interstitial O near a-SiO2 on a-InGaZnO4, model 2, on the a-InGaZnO4 side, 5.2 Å from interface 2, bonds: 1 O at charge +2, 1 Si and 2 Zn at charge -2
functional: HSE06
remark: one site in one model; the glass itself may hold the carrier; its depth differs with its charge; this method missed its lab check; includes rebonding
vertical charge transition level above the VBM of amorphous InGaZnO4 (charge +2 → +1): 2.85 eV
E_rel (q: +2 → +1, after the vertical transition): 2.21 eV
ΔQ (+2/+1): 7.0 amu^½ Å